{"compound": "short-circuited Al(001)/PbTiO3(001)/Al(001) capacitor with a tetragonal P4mm film", "system": "17 cation planes thick, ending in TiO2, fcc Al strained to fit the film, abrupt single-domain model, planes counted from the interface that the polarization points away from", "method": "r2SCAN+rVV10", "remark": "not checked against measurements", "density of states at the Fermi level in cation plane 7 [per eV per cation]": 0.20, "density of states at the Fermi level in cation plane 8 [per eV per cation]": 0.0025, "density of states at the Fermi level in cation plane 9 [per eV per cation]": 0.23, "density of states at the Fermi level in cation plane 10 [per eV per cation]": 0.0034, "density of states at the Fermi level in cation plane 11 [per eV per cation]": 0.33, "density of states at the Fermi level in cation plane 12 [per eV per cation]": 0.0050}
{"compound": "H2/W(110), clean surface", "system": "not dissociated, surface concentration 0.88E14 cm-2", "method": "vdW-DF2", "remark": "partly dissociated, with a bond stretched by over 18%; at best metastable, as a reacted form is lower in r2SCAN+rVV10", "shortest bond from adsorbate H to surface W [Å]": 2.01}
{"compound": "the reaction Si2H6* → SiH3SiH2* + H* on Ru(0001) precovered with 5.9 O per nm²", "system": "1.02 nm² cell", "method": "optB88-vdW//rev-vdW-DF2", "remark": "the same calculation in rev-vdW-DF2 missed its lab check on clean surfaces' barriers; an adsorbate has partly split; it may split as it lands", "activation barrier from the adsorbed reactant [eV]": 0.05}
{"compound": "the 180° domain wall on (21-30) in wurtzite BN", "system": "an IDB* with a kink every 2½ cells, whose step moves those kinks", "method": "r2SCAN+rVV10", "mean bond length of B (inside a domain) [Å]": 1.563, "mean bond length of B (at the wall) [Å]": 1.557, "mean bond length of B (at the moving wall's transition state) [Å]": 1.552}